Compound	Symmetry	Functional	Vacuum work function [eV]
D019 Al₃Y(30-31)	-	DFT (r2SCAN)	3.8
Eu₄N₄Zr(101)	C2/m, #12	DFT (r2SCAN)	2.3